Computed values

rev-vdW-DF2 predicts that a sheet of MgP2SnS6 (C2) (1 layer) has an ionization energy of 5.93 eV.
LDA predicts that Fe4LaP12 (Im-3) (remark: doubtful) has a density of states within about 0.4 eV of the Fermi level of 0.303 states/eV per atom.
LDA gives ε-Ti2N (P42/mnm) a density of states within about 0.4 eV of the Fermi level of 0.535 states/eV per atom.
In the lab, SiO2 (phase not stated) shows an electron affinity of 0.9 eV. r2SCAN+rVV10 predicts that the (100) surface of stishovite (SiO2) (P42/mnm) (6.3 Å film) has an electron affinity of 3.80 eV.
Experimentally, TlI (Cmcm) has an electron affinity of 3 eV (p-type). r²SCAN gives a sheet of TlI (Cmcm) (3 layers) an electron affinity of 2.67 eV.
PBE gives a (110) film of NiAl (about 12 Å thick, with Cu for the outermost Al) a work function of 4.76 eV.
PBEsol predicts that the (100) facet of Sn2Pb2Au (Aea2) (10.4 Å film) has a work function of 3.95 eV.
PBEsol predicts that the (11-20) facet of SnPbSTe (R3m) (4.3 Å film) has a calculated smallest direct gap of 1.339 eV.
PBE predicts that the (11-20) facet of WC-type ZrS (P-6m2) (5.2 Å film) has a surface energy of 1.55 J/m2.
HSE06@PBE predicts that the (11-20) surface of InAl2P3 (P3m1) (8.0 Å film) has an ionization energy of 6.03 eV.
PET-OMat-S (machine-learned potential) gives FeNi6 (C2/m) an energy of formation of -0.03 eV/atom.
PBEsol predicts that the (010) surface of CdHgZn2S4 (Cm) (9.9 Å film) has an electron affinity of 4.27 eV.
SevenNet-l3i5 (machine-learned potential) predicts that Co3Nb3Ge2Si (P-62m) has a volume of 14.1 Å³/atom.
PBE+D3(BJ) predicts that ordered TiCl1.5Br1.5 (Cm) (remark: doubtful) has a density of states within about 0.2 eV of the Fermi level of 0.390 states/eV per atom and a spin polarisation near the Fermi level of 99.81 %.
HSE06 predicts that ZnMgSi2N4 (Pc) (remark: doubtful: it includes the strain energy of another functional's geometry) has an energy of mixing from MgSiN2 and ZnSiN2 in the Pna21 structure of -3.762 meV/atom.
PBEsol gives ordered LiCl0.5Br0.5 (P3m1) a calculated widest gap near the Fermi level of 5.030 eV and a calculated gap between filled and empty levels of 5.030 eV.